DFT results

DFT (r2SCAN) predicts that LaCo3Cu2 in P6/mmm has a principal EFG component Vzz at the La site of 3.24 ×10²¹ V/m², a ηQ(La) of 0.00, a magnitude of e²qQ/h at the La site of 16.1 MHz, a La NQR frequency ν_NQR (highest line) of 3.46 MHz, a principal EFG component Vzz at the Co site of 4.56 ×10²¹ V/m² and a ηQ(Co) of 0.37.
r2SCAN+rVV10 gives BiSn4Te7 in P-3m1 a ΔEf of -0.2 eV/atom.